Computed values

rutile SnO<sub>2</sub>; PBE; average electron effective mass 0.18 m0; vs experiment: electron mass 0.3 m_e (density-of-states)